{"compound": "IrZn₁₅", "space_group": "#187", "system": "Si interstitial", "method": "DFT (r2SCAN)", "relaxation volume Ω_rel of an interstitial silicon atom [Å^3]": 90.0, "change in total cell magnetisation on addition of one silicon atom [μ_B]": 0.00}
{"compound": "VNi₁₅Al₄", "space_group": "#123", "method": "DFT (r2SCAN)", "square root of the Fermi-surface average of v_F² [10⁵ m/s]": 2.30, "ωp (E ∥ a) [eV]": 2.75, "intraband plasma frequency for b-axis polarisation [eV]": 2.75, "c-axis plasma frequency [eV]": 1.66}
{"compound": "Tm₃Pd₄Ge₄(121) surface", "space_group": "#71", "method": "DFT (r2SCAN)", "remark": "on (121), with the saddle 0.69 eV below the gas", "r²SCAN barrier height Eb for dissociative chemisorption of gaseous H₂S [eV]": 0.00}
{"compound": "Ir₇Al", "space_group": "#225", "method": "DFT (r2SCAN)", "magnetic moment per atom [Bohr magnetons per atom]": 0.00}
{"compound": "C₆H₁₂O₈·H₂O", "space_group": "#15", "method": "hybrid DFT (HSE06)", "calculated min. direct gap [eV]": 7.00}
{"compound": "Co8MnRh15S32", "space_group": "R-3m", "method": "DFT (r2SCAN)", "shear modulus [GPa]": 47, "Young's modulus [GPa]": 123}
{"compound": "Zn₃TeS₂", "space_group": "#9", "method": "DD-r2SCANH with spin-orbit coupling", "bandgap difference (lowest direct − fundamental, DD-r2SCANH) [eV]": 0.00}
{"compound": "TaBe", "space_group": "Cmcm", "method": "DFT (r2SCAN)", "volume [Å3/atom]": 13.0}
{"compound": "HfTiCN", "space_group": "#160", "system": "neutral N vacancy, N-rich", "method": "DFT (r2SCAN)", "E_form [eV]": 3.15}
{"compound": "RhPd", "space_group": "#166", "method": "DFT (r2SCAN)", "volume [Å3/atom]": 14.3}
{"compound": "Mg4HgS5", "space_group": "I-4", "method": "r2SCAN, without spin-orbit coupling, over all directions", "average electron effective mass [m_0]": 0.34}
{"compound": "BaHo₂FeS₅(102) surface", "space_group": "#140", "method": "DFT (r2SCAN)", "surface energy per unit area [J/m^2]": 0.58}